Calculated properties

Q: What does r2SCAN + spin-orbit coupling give for hole transport in YGaO3 (No. 194)?
A: The S at carrier concentration 1e+18 cm⁻³ and T = 300 K is 590 uV/K, the S at carrier concentration 1e+19 cm⁻³ and T = 300 K is 394 uV/K, the S at carrier concentration 1e+20 cm⁻³ and T = 300 K is 208 uV/K and the S at carrier concentration 1e+21 cm⁻³ and T = 300 K is 81 uV/K.

Task: estimate the r2SCAN + spin-orbit coupling result for hole transport in Mg4ZrN4 (No. 2).
Answer: S at carrier concentration 1e+18 cm⁻³ and T = 300 K 672 uV/K, S at carrier concentration 1e+19 cm⁻³ and T = 300 K 474 uV/K, S at carrier concentration 1e+20 cm⁻³ and T = 300 K 280 uV/K and S at carrier concentration 1e+21 cm⁻³ and T = 300 K 111 uV/K